Simulation summary

The sulfur-magnesium pair (SAs–MgGa) in zinc blende GaAs [F-43m] (0 charge state, C_3v configuration) was studied in PBEsol at r2SCAN's lattice, where its average S–Ga bond length (3 bonds of the defect S, 64-site supercell, single k-point) equals 2.442 Å and its defect bond length d_Mg-S from a single-k-point calculation in the 64-site supercell equals 2.491 Å.
Within HSE06 at r2SCAN's lattice, the sulfur-calcium pair (SN–CaGa) in wurtzite GaN (0 charge state, C_3v configuration) is found to have a mean separation of the defect's sulfur atom from 3 neighbouring gallium atoms of 2.225 Å.